Q: What does r²SCAN+rVV10 give for LaThN2Br in P3m1?
A: The calculated density is 7.32 g/cc, the energy relative to competing phases is -50 meV atom⁻¹ and the cohesive energy Ec is 6.40 eV atom⁻¹.

Q: What does r²SCAN give for CuLiRb2I4 in No. 121?
A: The calculated density is 4.37 g/cc, the energy relative to competing phases is 47 meV atom⁻¹ and the cohesive energy Ec is 2.72 eV atom⁻¹.

Q: What does r²SCAN give for Al3ZnPd4 in No. 229?
A: The calculated density is 8.40 g/cc, the energy relative to competing phases is 26 meV atom⁻¹, the cohesive energy Ec is 4.40 eV atom⁻¹ and the DOS(EF) is 0.32 per eV per atom.

Q: What does r²SCAN give for InLaGeO in No. 129?
A: The calculated density is 6.63 g/cc, the cohesive energy Ec is 5.01 eV atom⁻¹ and the DOS(EF) is 0.13 per eV per atom.

Q: What does r²SCAN+rVV10 give for Ir2PtBe4 in I4/mmm?
A: The calculated density is 13.91 g/cc, the energy relative to competing phases is 8 meV atom⁻¹, the cohesive energy Ec is 5.92 eV atom⁻¹ and the DOS(EF) is 0.24 per eV per atom.

Q: What does r²SCAN give for ZnRuMo in No. 107?
A: The calculated density is 10.19 g/cc, the energy relative to competing phases is 81 meV atom⁻¹, the cohesive energy Ec is 4.49 eV atom⁻¹ and the DOS(EF) is 0.47 per eV per atom.

Task: estimate the r²SCAN+rVV10 result for TiBa3Ge2O9 in No. 15.
Answer: calculated density 4.54 g/cc, energy relative to competing phases 48 meV atom⁻¹ and cohesive energy Ec 5.83 eV atom⁻¹

Q: What does r²SCAN+rVV10 give for AgIF4 in No. 140?
A: The calculated density is 5.34 g/cc, the energy relative to competing phases is 82 meV atom⁻¹ and the cohesive energy Ec is 2.73 eV atom⁻¹.

Q: What does r²SCAN give for Zr3Ac2O9 in No. 13?
A: The calculated density is 6.85 g/cc, the energy relative to competing phases is 30 meV atom⁻¹ and the cohesive energy Ec is 7.28 eV atom⁻¹.

Q: What does r²SCAN give for AlGaNa2Si2O8 in No. 81?
A: The calculated density is 2.88 g/cc, the energy relative to competing phases is 7 meV atom⁻¹ and the cohesive energy Ec is 5.65 eV atom⁻¹.

Q: What does GGA-PBEsol give for AuNa3 in No. 67?
A: The calculated density is 3.91 g/cc and the DOS(EF) is 0.36 per eV per atom.

Q: What does r²SCAN+rVV10 give for NaBCl4 in No. 121?
A: The calculated density is 2.18 g/cc and the cohesive energy Ec is 3.61 eV atom⁻¹.

Q: What does r²SCAN give for Tm2Ir9B6 in P6/mmm?
A: The calculated density is 15.25 g/cc, the energy relative to competing phases is -39 meV atom⁻¹ and the DOS(EF) is 0.19 per eV per atom.

Q: What does r²SCAN+U give for PtNiBa2O6 in No. 164?
A: The calculated density is 7.25 g/cc and the energy relative to competing phases is 14 meV atom⁻¹.

Task: estimate the r²SCAN result for Rh2MnMo in No. 123.
Answer: calculated density 10.41 g/cc, energy relative to competing phases 6 meV atom⁻¹, cohesive energy Ec 5.24 eV atom⁻¹ and DOS(EF) 0.74 per eV per atom

Task: estimate the r²SCAN result for LiIO3 (lithium iodate) in No. 173.
Answer: calculated density 4.52 g/cc, energy relative to competing phases -66 meV atom⁻¹ and cohesive energy Ec 3.27 eV atom⁻¹
In experiments on it, the density is 4.5 g/cm³ (α, hexagonal, 293 K).

Q: What does r²SCAN+rVV10 give for InHgY3Cl12 in No. 12?
A: The calculated density is 3.96 g/cc, the energy relative to competing phases is 66 meV atom⁻¹ and the cohesive energy Ec is 4.07 eV atom⁻¹.

Q: What does r²SCAN+rVV10 give for PtBaI6 in No. 15?
A: The calculated density is 5.86 g/cc, the energy relative to competing phases is -2 meV atom⁻¹ and the cohesive energy Ec is 3.03 eV atom⁻¹.

Q: What does r²SCAN give for CoSr2O3 in No. 12?
A: The calculated density is 5.41 g/cc and the cohesive energy Ec is 5.19 eV atom⁻¹.

Task: estimate the r²SCAN+rVV10 result for PdLiSb in No. 216.
Answer: calculated density 6.80 g/cc, energy relative to competing phases 60 meV atom⁻¹, cohesive energy Ec 3.49 eV atom⁻¹ and DOS(EF) 0.45 per eV per atom

Q: What does r²SCAN give for Au6Y in No. 148?
A: The calculated density is 16.09 g/cc, the energy relative to competing phases is 26 meV atom⁻¹, the cohesive energy Ec is 3.94 eV atom⁻¹ and the DOS(EF) is 0.31 per eV per atom.

Task: estimate the r²SCAN result for Pt3Pa2SrP3 in No. 187.
Answer: calculated density 11.33 g/cc, energy relative to competing phases -35 meV atom⁻¹, cohesive energy Ec 5.91 eV atom⁻¹ and DOS(EF) 0.64 per eV per atom

Q: What does r²SCAN give for Ti3As in Pm-3n?
A: The calculated density is 5.70 g/cc, the cohesive energy Ec is 4.78 eV atom⁻¹ and the DOS(EF) is 0.849 per eV per atom.

Q: What does r²SCAN give for PbRa2F6 in No. 42?
A: The calculated density is 6.95 g/cc, the energy relative to competing phases is 14 meV atom⁻¹ and the cohesive energy Ec is 4.78 eV atom⁻¹.